DFT results

* W(110) (clean surface), reaction Hf(NMe2)4 → C8H23HfN4* + H* (by C-H scission; Hf(NMe2)4 = tetrakis(dimethylamido)hafnium) at a full inhibitor layer of CF3COOH (bound by CF3COOH → C2OF3* + O* + ½ H2; 3.4 per nm²), less one molecule per cell,, 1.48 nm² cell, gas at 10 Pa: transition-state theory on r2SCAN+rVV10 (remark: not checked against measurements; a product has no bond to the surface, and might desorb; with estimated vibrations) log10(k_rev/s⁻¹) at 250 °C 7.5